Calculated properties

1. Ca2IrPd3Ga4 [P-4m2]: DFT (r2SCAN) unscreened Drude plasma frequency ħω_p 4.39 eV, lowest of the three principal unscreened plasma energies 3.89 eV, lowest plasmon energy 13.04 eV, negative of the ratio of the real to the imaginary part of the permittivity at 633 nm 0.69, solar-weighted absorptance of an optically thick sample 31 %, VLT (10 nm film) 30 %
2. Al14SiZn [Amm2, No. 38]: DFT (r2SCAN) unscreened Drude plasma frequency ħω_p 9.08 eV, lowest of the three principal unscreened plasma energies 8.77 eV, lowest plasmon energy 16.14 eV, negative of the ratio of the real to the imaginary part of the permittivity at 633 nm 2.4, solar-weighted absorptance of an optically thick sample 9 %, VLT (10 nm film) 7 %
3. PbPdY [P-62m, No. 189]: DFT (r2SCAN) unscreened Drude plasma frequency ħω_p 3.09 eV, lowest of the three principal unscreened plasma energies 1.73 eV, lowest plasmon energy 13.01 eV, negative of the ratio of the real to the imaginary part of the permittivity at 633 nm 0.10, solar-weighted absorptance of an optically thick sample 44 %, VLT (10 nm film) 27 %
4. MnScSi [P4/nmm, No. 129]: DFT (r2SCAN) unscreened Drude plasma frequency ħω_p 1.78 eV, lowest of the three principal unscreened plasma energies 1.66 eV, lowest plasmon energy 16.63 eV, solar-weighted absorptance of an optically thick sample 49 %, VLT (10 nm film) 27 %, spectral extent of optical hyperbolicity 0.00 eV
5. CuHfNiSi2 [I-4m2, No. 119]: DFT (r2SCAN) unscreened Drude plasma frequency ħω_p 4.41 eV, lowest of the three principal unscreened plasma energies 4.33 eV, lowest plasmon energy 19.21 eV, solar-weighted absorptance of an optically thick sample 46 %, VLT (10 nm film) 24 %, spectral extent of optical hyperbolicity 0.00 eV
6. MgHfCoNi [F-43m]: DFT (r2SCAN) unscreened Drude plasma frequency ħω_p 4.21 eV, lowest plasmon energy 14.59 eV, negative of the ratio of the real to the imaginary part of the permittivity at 633 nm 0.04, solar-weighted absorptance of an optically thick sample 45 %, VLT (10 nm film) 28 %, average interband ε₂ between 800 and 2500 nm 25
7. C3Sc2W2 [C2/m, No. 12]: DFT (r2SCAN) unscreened Drude plasma frequency ħω_p 3.58 eV, lowest of the three principal unscreened plasma energies 2.63 eV, lowest plasmon energy 21.07 eV, solar-weighted absorptance of an optically thick sample 48 %, VLT (10 nm film) 32 %, spectral extent of optical hyperbolicity 0.00 eV
8. Au10Cu2La [Fmmm, No. 69]: DFT (r2SCAN) unscreened Drude plasma frequency ħω_p 4.55 eV, lowest of the three principal unscreened plasma energies 4.03 eV, negative of the ratio of the real to the imaginary part of the permittivity at 633 nm 0.71, solar-weighted absorptance of an optically thick sample 32 %, VLT (10 nm film) 33 %, spectral extent of optical hyperbolicity 0.00 eV
9. GaIn6Mg10 [P-31m, No. 162]: DFT (r2SCAN) unscreened Drude plasma frequency ħω_p 5.70 eV, lowest plasmon energy 11.53 eV, negative of the ratio of the real to the imaginary part of the permittivity at 633 nm 1.5, solar-weighted absorptance of an optically thick sample 17 %, VLT (10 nm film) 18 %, spectral extent of optical hyperbolicity 0.00 eV
10. AgPt3Si4Y2 [P-4m2, No. 115]: DFT (r2SCAN) unscreened Drude plasma frequency ħω_p 5.16 eV, lowest of the three principal unscreened plasma energies 4.05 eV, lowest plasmon energy 17.51 eV, negative of the ratio of the real to the imaginary part of the permittivity at 633 nm 0.28, solar-weighted absorptance of an optically thick sample 44 %, VLT (10 nm film) 42 %
11. AgCu2Zn2 [P4/mbm, No. 127]: DFT (r2SCAN) unscreened Drude plasma frequency ħω_p 7.13 eV, lowest of the three principal unscreened plasma energies 6.72 eV, lowest plasmon energy 11.05 eV, negative of the ratio of the real to the imaginary part of the permittivity at 633 nm 0.68, solar-weighted absorptance of an optically thick sample 27 %, VLT (10 nm film) 25 %
12. Mg4NiRh5 [P4/mmm, No. 123]: DFT (r2SCAN) unscreened Drude plasma frequency ħω_p 5.67 eV, lowest of the three principal unscreened plasma energies 4.33 eV, lowest plasmon energy 14.95 eV, negative of the ratio of the real to the imaginary part of the permittivity at 633 nm 0.43, solar-weighted absorptance of an optically thick sample 32 %, VLT (10 nm film) 27 %
13. Sc6SbAs2S3 [C2/m]: DFT (r2SCAN) unscreened Drude plasma frequency ħω_p 3.76 eV, lowest of the three principal unscreened plasma energies 3.17 eV, lowest plasmon energy 18.07 eV, solar-weighted absorptance of an optically thick sample 57 %, VLT (10 nm film) 48 %, spectral extent of optical hyperbolicity 0.00 eV
14. Ga2Zr [I4_1/amd, No. 141]: DFT (r2SCAN) unscreened Drude plasma frequency ħω_p 3.96 eV, lowest of the three principal unscreened plasma energies 3.40 eV, lowest plasmon energy 15.29 eV, solar-weighted absorptance of an optically thick sample 42 %, VLT (10 nm film) 18 %, spectral extent of optical hyperbolicity 0.00 eV
15. TaAu4Zn5 [P4/mmm]: DFT (r2SCAN) unscreened Drude plasma frequency ħω_p 6.46 eV, lowest of the three principal unscreened plasma energies 5.78 eV, lowest plasmon energy 12.32 eV, negative of the ratio of the real to the imaginary part of the permittivity at 633 nm 0.45, solar-weighted absorptance of an optically thick sample 28 %, VLT (10 nm film) 22 %
16. Au3FeSc4 [P4/mmm, No. 123]: DFT (r2SCAN) unscreened Drude plasma frequency ħω_p 5.10 eV, lowest of the three principal unscreened plasma energies 4.05 eV, lowest plasmon energy 12.37 eV, negative of the ratio of the real to the imaginary part of the permittivity at 633 nm 0.49, solar-weighted absorptance of an optically thick sample 41 %, VLT (10 nm film) 51 %